Calculations on Zr2Si [I4/mcm, no. 140] (ε_biax = -1.6% in the (001) plane) with PET-OMat-S (machine-learned potential) yield an energy relative to the unstrained cell of 7.254 meV/atom and a mean in-plane stress, positive in tension of -3.826 GPa.

With PBEsol, we obtain for GaAs (uniaxial [111] strain of +1.2%) an energy relative to the unstrained cell of 1.128 meV/atom and a uniaxial stress, positive in tension of 1.548 GPa.